Within DFT (LDA), the (331) face of CoTiTe [F-43m, cubic] (NM calculation) is found to have an E_surf of 0.91 J m⁻².
Li3TlF6 [Pna21, orthorhombic] was studied in r²SCAN+rVV10, where its E_hull (compound itself excluded from the hull) equals 30 meV/atom.
Within ensemble Monte Carlo (on r²SCAN's valleys corrected by HSE06), Li2Cd5SiTe8 [I-4m2, tetragonal] (bands: hse06, direction: fastest, kelvin: 300, field: 100, length: 50) is found to have a Monte Carlo electron mobility along the field of 330 cm2/V·s.
TaW4TcS12 [Pmmn, orthorhombic] was studied in HSE06+D3, where its E_form equals -0.95 eV atom⁻¹.
RuSbAs [P21/c] (temperature: 600, bands: hse06, carriers: electrons, doping: 19) was studied in strained cells' stresses (r²SCAN+rVV10), where its P-wave modulus (AMSET input) equals 282 GPa.
magnesium telluride [P63/mmc, hexagonal] (temperature: 900, bands: hse06, carriers: electrons, doping: 19) was studied in AMSET without the carriers' screening of phonons (r²SCAN's bands fitted to HSE06's, with spin-orbit coupling), where its Seebeck coefficient calculated with AMSET at 900 K and an electron concentration of 10¹⁹ cm⁻³ equals -352 uV/K, its maximum n-type power factor at 900 K (AMSET) equals 12.7 μW/(cm K²), its maximum n-type power factor along the best axis at 900 K (AMSET) equals 13.5 μW/(cm K²), its AMSET peak σS² along the most favourable axis divided by σS² along the least favourable axis at equal n-type doping and 900 K equals 1.1 and its maximum n-type thermoelectric figure of merit at 900 K for an assumed κL equals 0.68.
Experiment gives HgTe (F-43m) a formation enthalpy of -7.6 kcal/mol (298 K). cinnabar HgTe [P3121] was studied in DFT-r2SCAN, where its E_form equals -0.17 eV atom⁻¹.
Within DFT-r2SCAN, NbNF [P4/mmm, tetragonal] is found to have a net magnetization of 0.00 Bohr magnetons per atom.
BeGaNS [R3m] was studied in HSEsol, where its calculated smallest direct band-gap energy Eg,dir equals 1.04 eV, its crystallographic density Dx equals 4.19 g/cm³ and its E_hull (compound itself excluded from the hull) equals 73 meV/atom.
Mg4V6N12Te [I-43m] was studied in first-order quasi-harmonic phonons in HSE06 (with r²SCAN's k-mesh correction), where its V(300 K) from first-order QHA with HSE06 equals 15.51 Å^3/atom, its fraction of the positive contribution to thermal expansion canceled by modes with negative Grüneisen parameters at 300 K (HSE06) equals 20 %, its linear thermal expansion coefficient along the a axis at 300 K (HSE06) equals 3.2 ppm/K, its HSE06 linear thermal expansivity parallel to b at T = 300 K equals 3.2 ppm/K, its coefficient of linear thermal expansion αc along c at 300 K calculated with the HSE06 hybrid functional equals 3.2 ppm/K and its minimum principal thermal expansivity at 300 K calculated with HSE06 equals 3.2 ppm/K.
ScZrN2 [P4/mmm, tetragonal] was studied in DFT-r2SCAN, where its E_form equals -2.09 eV atom⁻¹.
Within r²SCAN+rVV10, NiGeS [Pmn21, orthorhombic] is found to have a volume of 15.0 Å^3/atom.